Simulation summary

With r2SCAN+U, we obtain for CmVO3 (Pnma) an electron density of states mass of 5.6 m_e, an effective density of conduction states at 300 K of 3.3e+20 per cm³, a distance to the next conduction band of its spin of 0.00 eV, a distance to the conduction bottom of the other spin of 1.05 eV, a hole mass of 3.9 m_e and a hole density of states mass of 2.8 m_e.